PBE+D3(BJ) run on CuSnO2 (P4mm) finished: cell parameter a = 3.847 angstrom, lattice constant c = 4.136 angstrom, theoretical density = 5.813 g/cc, mean nearest-neighbour distance = 2.032 angstrom, average interlayer spacing = 4.136 angstrom
r2SCAN run on RuNiGeSi (P21), gold substitutional on ruthenium, 25% Au doping finished: calculated E_LUMO − E_HOMO = 0.000 eV